First-principles data

1. BTaO4 (F-43m): PBEsol lowest optical phonon at the zone centre (negative if imaginary) 39.69 cm⁻¹, mean electronic relative permittivity 2.659, long-wavelength refractive index (mean over directions) 1.631, birefringence (extraordinary less ordinary index) 0.000
2. K4Ca2Cd2BiSb3 (Fmm2): HISS shear modulus (Hill average) 13.37 GPa, Young's modulus (Hill average) 33.38 GPa, highest zone-centre vibration of the computed cell 211.8 cm⁻¹, energy of mixing from K2CaCdSb2 and K2CaCdBi2 in the P-4m2 structure 0.885 meV/atom, Poisson's ratio (Hill average) 0.249, longitudinal speed of sound in a polycrystal 3.143 km/s
3. NbPt2 (P6/mmm), at 12 GPa: MS0 density of states within about 0.2 eV of the Fermi level 1.124 states/eV per atom, mean Fermi velocity 4.518 10⁵ m/s
4. InAl4N3As2 (I-4m2): HSE06 lowest optical phonon at the zone centre (negative if imaginary) 41.96 cm⁻¹
5. Cs4AuCuAs2 (C2/m), at 4 GPa: HSE06 theoretical smallest direct gap 1.522 eV
6. BaSrTiTe4 (barium strontium titanium telluride) (P21/m): PBEsol volume 35.0 Å³/atom
7. Cr3Si-type Ti3Pt, +2% biaxial strain in the (111) plane: HSE06 theoretical band gap 0.00 eV; vs measured: unstrained Ti3Pt (A15, Pm-3n): band gap 0 eV (a metal, no gap)
8. CaIrGaAl intermetallic (R3m): r²SCAN+rVV10 theoretical band gap 0.00 eV
9. Ti3Rh2Pd intermetallic (P4/mmm): SevenNet-0 (machine-learned potential) bulk modulus 152 GPa
10. W2AuPd3 intermetallic (Pmm2), +2.4% uniaxial strain along [001]: HSE03 lowest optical phonon at the zone centre (negative if imaginary) 73.02 cm⁻¹
11. In2ScAlAs4 (indium scandium aluminum arsenide) (R3m): PBEsol volume 26.7 Å³/atom
12. CsCdTlCl6 (cesium cadmium thallium chloride) (P312), +1.5% biaxial strain in the (0001) plane, other dimensions held: HSE06 theoretical band gap 3.40 eV